Computed values

monoclinic hafnium oxide (P2_1/c), magnesium–lithium complex (Mg(Hf)–Li(i)), charge -1, atom: Mg with 6 O at 2.01 to 2.31 Å and 1 Li at 2.30 Å, part of the defect
functional: PBEsol ΔSCF on r²SCAN geometries
remark: such values missed their lab check, which had only other elements; the frozen core may make Mg's shifts 10 to 20% too large
ΔEB(Mg 2p) relative to Mg_Hf (q = -2): 0.12 eV

cluster of 3 Nb atoms on freestanding single-layer MoS2 with one S vacancy per 16 top-layer S sites, lowest form found, unreacted with the surface
functional: rev-vdW-DF2
remark: the same calculation in r2SCAN+rVV10 missed its lab check; rests on an intact structure that is metastable against reacting with the surface; the flat form isn't level
energy per atom relative to the bulk metal: 1.98 eV

dissociation of adsorbed Si3H8 into adsorbed SiH3SiH2 and SiH3 on Ni/Si-terminated NiSi(111) with 0.6 1,4-diisopropyl-1,4-diazabutadiene (iPr-dad) per nm² already adsorbed, 1.54 nm² cell, iPr-dad: 1,4-diisopropyl-1,4-diazabutadiene
functional: rev-vdW-DF2
remark: a lower path, on which other bonds change too, may exist
dTS(Si–Si) of the breaking bond: 2.54 Å
magnitude of the TS imaginary frequency with the slab atoms held fixed: 115 cm⁻¹
total net Bader charge of the adsorbed species in the TS geometry: -0.21 e
zero-point energy correction to the forward activation energy: -0.09 eV

α-cristobalite SiO2(101) with 4.9 single silanols per nm², surface O atom (bonded to H and Si, and to Ta of the adsorbate; donating an H bond to O; 0.2 Å below the adsorbate-free surface's top heavy atom) beside intact adsorbed TaBr5, coverage 0.61 per nm²
functional: PBEsol ΔSCF on r²SCAN+rVV10 geometries
remark: its lab check passed, but had no case like this
EB(O 1s) (adsorbate-free surface E_vac = 0, calibrated to one experimental line): 538.95 eV
binding energy offset of the oxygen 1s photoemission peak from the substrate's own peak: 1.01 eV

clean Rh(111) surface after uptake of 1.3 Cl atoms/nm², 0.75 nm² cell
functional: r²SCAN+rVV10
remark: its electronic state is in doubt; r2SCAN+rVV10's magnetism here may be an artefact
mean Bader atomic charge qB of added fcc-site Cl bonded to 3 neighboring Rh: -0.41 e
avg. Cl-Rh bond length (fcc hollow, added Cl bonded to 3 Rh): 2.427 Å

m-zirconia, titanium–fluorine complex (Ti(Zr)–F(i)), charge -2, spin 1/2, about C1 symmetry, nucleus: Ti with 7 O at 1.97 to 2.44 Å, part of the defect and with the most spin
functional: r²SCAN on HSE06 geometries
remark: transition-metal guests' couplings missed their lab check; the orbital term is left out, and may be large; in a test radical the isotropic part was over 25% off the all-electron value
⁴⁷Ti anisotropic hyperfine coupling b (A∥ = a + 2b): 14.3 MHz

isolated Sn_ad on Cl:Si(100)-(2×1) (one Si–Cl bond per dimer atom)
functional: r²SCAN+rVV10
remark: the adatom is metastable, as it's lower once it enters or rearranges the surface
shortest distance to an Cl atom at the most stable adsorption site: 2.89 Å
vertical distance above the outermost atom of the clean surface, at the minimum-energy site: 0.51 Å
Bader charge at the preferred adsorption site: 0.66 e
magnitude of the adatom's Hirshfeld magnetic moment (spin only) at the lowest-energy site: 0.00 μ_B

amorphous Si3N4 surface terminated with 4.3 NH2 and 4.3 NH per nm², etch step (*N)2(*NH)Si(NH2) + HF(g) + NH3(g) → (*N)(*NH)SiF(NH2) + *NH + NH3(g) (HF breaking the Si-N back bond (to *N), with NH3 as the proton's relay), at the Si that starts bonded to N at 1.71, N at 1.71, N at 1.81 and N at 1.85 Å, whose 1.81 Å bond breaks, 1.16 nm² cell
functional: rev-vdW-DF2//r²SCAN+rVV10
remark: not checked against measurements; a better way to the gas may need less; its edge-sharing tetrahedra may be unusually reactive; one patch of a glass that a learned potential made; one site of one small amorphous model; the surface is metastable, as it has a lower form
desorption energy E_des of the volatile product: 0.55 eV

4H-silicon carbide (P6_3mc), magnesium–silicon complex (Mg(Si)–Si(C)), 4H polytype, charge +1, spin 1/2, on the hexagonal site of Si and the quasi-cubic site of C, about Cs symmetry, nucleus: Si with 4 C at 1.88 to 1.89 Å, 5.0 Å from the atom with the most spin, mean of 2 alike
functional: DD-PBE0 on HSE06 geometries
remark: this charge is never the stable one; the isotropic part lacks core polarization
²⁹Si isotropic hf coupling (Axx + Ayy + Azz)/3: -14.7 MHz
anisotropic HF interaction constant b for ²⁹Si (defined by A∥ = a + 2b): -2.43 MHz

amorphous InGaZnO4 (cooled at 3 K/ps), O atom (bonded to 1 In, 1 Ga and 1 Zn; 3.62 Å from the defect) at interstitial H (charge +1; as a hydroxyl; nearest metals Zn at 2.3 Å, Zn at 2.4 Å, Zn at 2.5 Å, Ga at 2.6 Å and In at 2.9 Å)
functional: HSE06 on r²SCAN geometries
remark: such values missed their lab check; a learned potential made the glass; includes a lasting rearrangement of the glass
¹⁷O quadrupole coupling constant (C_Q): 3.03 MHz

tetragonal rutile tin dioxide, aluminum–zinc complex (Al(Sn)–Zn(Sn)), charge -2, spin 1/2, about Cs symmetry, nucleus: Sn with 6 O at 2.06 to 2.10 Å, 3.56 Å from the atom with the most spin
functional: HSE06
remark: the isotropic part lacks core polarization
isotropic ¹¹⁹Sn hyperfine coupling constant A_iso: 17.7 MHz
anisotropic ¹¹⁹Sn hyperfine coupling constant b (A∥ = a + 2b): -0.47 MHz

c-boron nitride, silver interstitial
functional: r2SCAN
remark: the guest may have taken a host atom's site; may be far off, from a poor partition
silver Bader net charge at a total defect charge of +1: 0.67 e
silver Bader net charge at a total defect charge of -1: 0.54 e